Simulation summary

ThPtAuGe2 (I4mm), (112) surface
functional: r²SCAN+rVV10
γ_surf: 1.1 J m⁻²